Computed values

With HSE06+D3(BJ), we obtain for YBrClI in P1̄, no. 2 (uniaxial strain ε = -0.5% along [010]) (remark: doubtful) a hole mass (harmonic mean over directions) of 0.749 m_e. With HSEsol, we obtain for Y₆Cu₄AgAu intermetallic in I4/mmm, no. 139 a density of states within about 0.4 eV of the Fermi level of 0.511 states/eV per atom. With DFT (PBEsol), we obtain for the titanium germanide TiGe in P4/mmm, no. 123 a volume of 15.3 Å³/atom. Calculations on the lead gallium niobium oxide Pb₂GaNbO₆ in Fm3̄m, no. 225 with DFT-LDA yield a computed smallest direct gap of 2.641 eV. Calculations on Cu3Au-type InNi₃ ([110]–[001] shear strain: +1.8%) with r2SCAN meta-GGA yield a net moment of 0.23 μB/atom. Calculations on C3H5N3O8 in Cmc21 (at 8 GPa) with HSE06+D3(BJ) (remark: doubtful) yield a mean electron mass of 6.10 m_e. With SCAN0, we obtain for the copper cadmium oxide Cu₂CdO₄ in I4₁/a, no. 88 (biaxial ε∥ = +3%, (001) plane) a computed band gap of 2.77 eV. Calculations on RuCa₂AsO₆ in C2/m, no. 12 with r2SCAN meta-GGA yield an energy of formation of -2.11 eV/atom. Calculations on PdNi₂Cd intermetallic in P4/mmm, no. 123 with r2SCAN meta-GGA yield a net moment of 0.33 μB/atom. With r2SCAN meta-GGA, we obtain for V₂PtPdGa₂ intermetallic in P6̄m2, no. 187 (remark: not the ground state; doubtful) a density of states within about 0.2 eV of the Fermi level of 0.797 states/eV per atom. Calculations on Zr₄C₂NO in P1̄, no. 2 with SevenNet-l3i5 (machine-learned potential) yield a bulk modulus of 231 GPa. With HSE06 hybrid DFT, we obtain for Al₂Ag₂STe₃ in P1, no. 1 (P1 ordered phase, 42% dissimilar pairs) a volume of 28.2 Å³/atom. Calculations on yttrium disulfide in P4₂/mnm, no. 136 with BLYP yield a density of states within about 0.2 eV of the Fermi level of 1.332 states/eV per atom. Calculations on HfGaIr₂ intermetallic in Fm3̄m, no. 225 (constrained to the HfMnIr₂ lattice) with AM05 yield a density of states within about 0.2 eV of the Fermi level of 1.007 states/eV per atom and a mean Fermi velocity of 2.668 10⁵ m/s. With PET-OMAD-S (machine-learned potential), we obtain for Ga₃InPNSb₂ in Pmm2, no. 25 a volume of 22.3 Å³/atom. With rev-vdW-DF2, we obtain for Au₂InGa₂ intermetallic in P6₃/mmc, no. 194 (+3% strain along [0001], no Poisson relaxation) a density of states within about 0.2 eV of the Fermi level of 0.357 states/eV per atom, an energy relative to the unstrained cell of 8.521 meV/atom and a uniaxial stress, positive in tension of 3.998 GPa.